- rock salt ScS (100) surface: DFT (LDA) E_vac − E_F 3.17 eV
- NaCl-type MnN (100) surface: DFT (r2SCAN) E_vac − E_F 3.75 eV